Ni<sub>2</sub>Au<sub>3</sub>Al<sub>3</sub> (#99), (110) surface plane, film 9.2 angstroms in thickness by PBEsol => γ<sub>surf</sub> 1.05 J/m2
Ta<sub>2</sub>O<sub>5</sub> (#59), (010) surface plane, film 19.5 angstroms in thickness by SevenNet-l3i5 (machine-learned potential) => γ<sub>surf</sub> 0.66 J/m2
AuCuSb (#25), (010) surface plane, film 6.3 angstroms in thickness by PBEsol => γ<sub>surf</sub> 0.80 J/m2
Fe<sub>2</sub>CoNi<sub>2</sub> (#107), (110) surface plane, film 6.9 angstroms in thickness by PBEsol => γ<sub>surf</sub> 2.75 J/m2
WNi (#123), (101) surface plane, film 10.8 angstroms in thickness by PW91 => γ<sub>surf</sub> 2.56 J/m2
rock-salt TiN (Fm-3m), (001) surface, 8.5 Å film by MEAM (force field) => γ<sub>surf</sub> 1.77 J/m2
Zr<sub>2</sub>Ti<sub>3</sub>N<sub>5</sub> (#12), (100) surface plane, film 4.5 angstroms in thickness by SevenNet-l3i5 (machine-learned potential) => γ<sub>surf</sub> 2.53 J/m2
Cu<sub>2</sub>NI (#119), (100) surface plane, film 5.3 angstroms in thickness by PET-OMAD-S (machine-learned potential) => γ<sub>surf</sub> 0.43 J/m2
La<sub>2</sub>SSe<sub>2</sub> (#187), (11-20) surface plane, film 9.3 angstroms in thickness by PBE => γ<sub>surf</sub> 0.46 J/m2
NaIn<sub>2</sub> (#191), (10-11) surface plane, film 13.8 angstroms in thickness by r2SCAN (remark: doubtful: it includes the strain energy of another functional's geometry) => γ<sub>surf</sub> 0.40 J/m2
CoAgCu (#156), (11-20) surface plane, film 4.0 angstroms in thickness by PBEsol (remark: not the ground state) => γ<sub>surf</sub> 1.61 J/m2
Fe<sub>3</sub>Sn (#194), (0001) surface plane, film 8.5 angstroms in thickness by PBEsol => γ<sub>surf</sub> 1.69 J/m2